Computed values

Formula, System, Functional, Remark, Result
a-HfO2 with OH coverage of 6.7 nm⁻², "S atom (bonded to H and C, and to Hf of the surface) of intact adsorbed MeSH, coverage 0.84 per nm²", PBEsol ΔSCF on r²SCAN+rVV10 geometries, "its lab check passed, but had no case like this; one small patch, and a learned potential made the glass", binding energy E_b of the sulfur 2p3/2 level with respect to the vacuum level of the surface without adsorbates (calibrated to one measured line) 168.40 eV
clean Co(0001) surface, "S atom (in C2H5S; bonded to C, and to 3 Co of the surface) of the adsorbed product of the step EtSH → SEt* + H* (EtSH dissociates at a bond to H), coverage 1.19 per nm²", r²SCAN ΔSCF on r²SCAN+rVV10 geometries, "its lab check passed, but had no case like this; the product may have lower forms", "S 2p3/2 BE (vs. E_F, one-point calibration to experiment) 162.11 eV"